Calculated properties

crystal & symmetry & case & method & remark & result \\
\hline
rutile titania & - & Os$_\text{Ti}$, spin magnetic moments of 2 and 3 μB in charge states +2 and +1, respectively & r²SCAN & depends on the cell's size; such barriers missed their lab check, and real ones can be far lower & classical barrier for electron capture at charge state +2 (configuration-coordinate diagram) 0.18 eV; Marcus barrier for conduction-band electron capture by the +2 charge state 0.19 eV \\
hexagonal lanthanum(III) oxide & P$\bar{3}$m1, no. 164 & N$_\text{O}$, spin magnetic moments of 1 and 0 μB in charge states 0 and -1, respectively & HSE06 & the host also self-traps holes; such barriers missed their lab check, and real ones can be far lower & classical hole trapping barrier from configuration-coordinate potential energy curves, defect charge -1 before capture 0.64 eV; Marcus barrier height for hole trapping at the defect with charge -1 0.58 eV \\
diamond cubic Si & Fd-3m & Sb on Si's site next to interstitial Si, net spin 1 μB at charge +2 and 0 μB at charge +1 & HISS & it has rearranged away from the named sites; the pair isn't bound at some charges; from an extrapolated curve; such barriers missed their lab check, and real ones can be far lower & classical hole trapping barrier from configuration-coordinate potential energy curves, defect charge +1 before capture 0.07 eV \\
quartz (silicon dioxide) & P3$_2$21, no. 154 & (Cu$_\text{i}$–C$_\text{O}$) defect complex, spin magnetic moments of 1 and 2 μB in charge states +2 and +1, respectively & DD-r2SCAN & may be a broken-symmetry spin state; the spin is unsure; one vibration describes it poorly; from an extrapolated curve; such barriers missed their lab check, and real ones can be far lower & classical hole trapping barrier from configuration-coordinate potential energy curves, defect charge +1 before capture 0.61 eV \\
β-Ga2O3 & C2/m & Se on O's site, on the O site with 4 Ga neighbours at a mean 2.01 Å, net spin 0 μB at charge +4 and 1 μB at charge +3, in a metastable form at charge +3 & HSE06 & it has rearranged away from the named sites; one charge is never the lowest (negative U); an unsure charge correction; the host also self-traps holes; such barriers missed their lab check, and real ones can be far lower & classical hole trapping barrier from configuration-coordinate potential energy curves, defect charge +3 before capture 0.01 eV \\
gallium(III) nitride (GaN) & - & (Zn$_\text{Ga}$–Mg$_\text{Ga}$) defect complex, spin magnetic moments of 1 and 0 μB in charge states -1 and -2, respectively & r²SCAN & the pair isn't bound at some charges; from an extrapolated curve; such barriers missed their lab check, and real ones can be far lower & classical hole trapping barrier from configuration-coordinate potential energy curves, defect charge -2 before capture 0.27 eV \\
wurtzite ZnO & P63mc & Ga on Zn's site next to a vacancy of O, net spin 1 μB at charge +2 and 0 μB at charge +1 & DD-r2SCAN & one charge is never the lowest (negative U); the pair isn't bound at some charges; such barriers missed their lab check, and real ones can be far lower & classical barrier for electron capture at charge state +2 (configuration-coordinate diagram) 0.25 eV; Marcus barrier for conduction-band electron capture by the +2 charge state 0.13 eV; Marcus barrier height for hole trapping at the defect with charge +1 0.01 eV \\
HfZrO4 & Pc & Ta on Hf's site, net spin 0 μB at charge -3 and 1 μB at charge -4 & HSE06 & such barriers missed their lab check, and real ones can be far lower & classical barrier for electron capture at charge state -3 (configuration-coordinate diagram) 0.19 eV \\
zinc blende silicon carbide & - & B$_\text{Si}$, spin magnetic moments of 1 and 0 μB in charge states 0 and -1, respectively & HISS & the carrier changes its orbital on the way; such barriers missed their lab check, and real ones can be far lower & classical barrier for electron capture at charge state 0 (configuration-coordinate diagram) 0.14 eV \\
CuAu-I ordered InGaAs2 & P-4m2 & Pd on Ga's site, net spin 1 μB at charge 0 and 0 μB at charge -1 & HISS & from an extrapolated curve; such barriers missed their lab check, and real ones can be far lower & classical hole trapping barrier from configuration-coordinate potential energy curves, defect charge -1 before capture 0.10 eV \\
2H-WSe2 & P63/mmc & vacancy of W, net spin 2 μB at charge 0 and 3 μB at charge -1, in a metastable form at charge 0 & HISS & the spin is unsure; the carrier changes its orbital on the way; from an extrapolated curve; such barriers missed their lab check, and real ones can be far lower & classical hole trapping barrier from configuration-coordinate potential energy curves, defect charge -1 before capture 0.57 eV \\
h-boron nitride & P6$_3$/mmc, no. 194 & N$_\text{B}$, spin magnetic moments of 0 and 1 μB in charge states +2 and +1, respectively & DD-r2SCAN & such barriers missed their lab check, and real ones can be far lower & classical hole trapping barrier from configuration-coordinate potential energy curves, defect charge +1 before capture 0.01 eV; Marcus barrier height for hole trapping at the defect with charge +1 0.01 eV \\
tetragonal rutile stannic oxide & - & O$_\text{i}$, spin magnetic moments of 1 and 0 μB in charge states +1 and 0, respectively & r²SCAN & one charge would lose its carrier to a band; such barriers missed their lab check, and real ones can be far lower & classical barrier for electron capture at charge state +1 (configuration-coordinate diagram) 0.02 eV \\
tetragonal strontium titanium oxide & I4/mcm, no. 140 & Tc$_\text{Ti}$, spin magnetic moments of 2 and 3 μB in charge states +1 and 0, respectively & HISS & depends on the cell's size; may include a distortion of the host itself; from an extrapolated curve; such barriers missed their lab check, and real ones can be far lower & classical hole trapping barrier from configuration-coordinate potential energy curves, defect charge 0 before capture 0.15 eV \\
cubic Y2O3 & Ia-3 & N on O's site, net spin 0 μB at charge +1 and 1 μB at charge 0 & DD-r2SCAN & one charge is never the lowest (negative U); the spin is unsure; a lower electronic state was found; the carrier changes its orbital on the way; one vibration describes it poorly; the host also self-traps holes; such barriers missed their lab check, and real ones can be far lower & classical hole trapping barrier from configuration-coordinate potential energy curves, defect charge 0 before capture 0.04 eV \\
monoclinic zirconium oxide & - & Ag$_\text{Zr}$, spin magnetic moments of 0 and 1 μB in charge states +1 and 0, respectively & r²SCAN & the same atoms are lower as another defect; the spin is unsure; one charge is never the lowest (negative U); the carrier changes its orbital on the way; one vibration describes it poorly; the host also self-traps holes; from an extrapolated curve; such barriers missed their lab check, and real ones can be far lower & classical hole trapping barrier from configuration-coordinate potential energy curves, defect charge 0 before capture 0.48 eV; Marcus barrier height for hole trapping at the defect with charge 0 0.28 eV \\
aluminum nitride (AlN) & - & O$_\text{i}$, spin magnetic moments of 0 and 1 μB in charge states 0 and -1, respectively & r²SCAN & one charge is never the lowest (negative U); the carrier changes its orbital on the way; one vibration describes it poorly; such barriers missed their lab check, and real ones can be far lower & classical hole trapping barrier from configuration-coordinate potential energy curves, defect charge -1 before capture 0.35 eV \\
zinc-blende ZnS & F-43m & Ag on Zn's site, net spin 2 μB at charge +1 and 1 μB at charge 0 & HSE06 & from an extrapolated curve; such barriers missed their lab check, and real ones can be far lower & classical hole trapping barrier from configuration-coordinate potential energy curves, defect charge 0 before capture 0.03 eV; Marcus barrier height for hole trapping at the defect with charge 0 0.03 eV \\
cadmium telluride (CdTe) & - & Zr$_\text{Cd}$, spin magnetic moments of 0 and 1 μB in charge states +2 and +1, respectively & HSE06 & such barriers missed their lab check, and real ones can be far lower & classical barrier for electron capture at charge state +2 (configuration-coordinate diagram) 0.17 eV; Marcus barrier for conduction-band electron capture by the +2 charge state 0.17 eV; classical hole trapping barrier from configuration-coordinate potential energy curves, defect charge +1 before capture 0.41 eV; Marcus barrier height for hole trapping at the defect with charge +1 0.36 eV \\
magnesia (MgO) & - & Ni$_\text{Mg}$, spin magnetic moments of 1 and 2 μB in charge states +1 and 0, respectively & HISS & the carrier changes its orbital on the way; from an extrapolated curve; such barriers missed their lab check, and real ones can be far lower & classical hole trapping barrier from configuration-coordinate potential energy curves, defect charge 0 before capture 0.01 eV \\
bixbyite indium sesquioxide & Ia$\bar{3}$, no. 206 & (V$_\text{In}$–F$_\text{O}$) defect complex, on In bonded to 6 O at 2.19 Å on average, magnetization 1 μB per cell at charge +1 and 0 μB per cell at charge 0 & DD-r2SCAN & one charge is never the lowest (negative U); the host also self-traps holes; from an extrapolated curve; such barriers missed their lab check, and real ones can be far lower & classical hole trapping barrier from configuration-coordinate potential energy curves, defect charge 0 before capture 0.14 eV \\
cubic diamond (carbon) & - & W$_\text{C}$, spin magnetic moments of 0 and 1 μB in charge states -2 and -3, respectively & r²SCAN & an unsure charge correction; one charge would lose its carrier to a band; the carrier changes its orbital on the way; from an extrapolated curve; such barriers missed their lab check, and real ones can be far lower & classical barrier for electron capture at charge state -2 (configuration-coordinate diagram) 0.33 eV \\
tetragonal hafnium orthosilicate (HfSiO$_4$) & I4$_1$/amd, no. 141 & Ge$_\text{Hf}$, spin magnetic moments of 1 and 0 μB in charge states -1 and -2, respectively & r²SCAN & one charge is never the lowest (negative U); such barriers missed their lab check, and real ones can be far lower & classical barrier for electron capture at charge state -1 (configuration-coordinate diagram) 0.34 eV; Marcus barrier for conduction-band electron capture by the -1 charge state 0.44 eV; classical hole trapping barrier from configuration-coordinate potential energy curves, defect charge -2 before capture 1.38 eV; Marcus barrier height for hole trapping at the defect with charge -2 0.67 eV \\
gallium(III) phosphide (GaP) & - & Cu$_\text{Ga}$, spin magnetic moments of 1 and 0 μB in charge states -1 and -2, respectively & HSE06 & from an extrapolated curve; such barriers missed their lab check, and real ones can be far lower & classical hole trapping barrier from configuration-coordinate potential energy curves, defect charge -2 before capture 0.93 eV \\